At the BEEF-vdW on rev-vdW-DF2 geometries level, an ordered monolayer of the amine C8H19N (R-NH2 → RNH2*, R = octyl) on (111) face of bare copper (4.55 molecules per nm², 1 per cell) (remark: this kind of calculation missed its lab check; such changes were mostly too negative) shows a Φ<sub>coated</sub> − Φ<sub>uncoated</sub> of -2.74 eV.